| Compound | Space group | Theory | Remark | d_min(Nb–first shell) [Å] | Longest Nb–X distance (X = first-shell neighbor) [Å] |
|---|---|---|---|---|---|
| Nb2CrSe4 | C2/m, No. 12 | PBEsol | doubtful | 2.555 | 2.899 |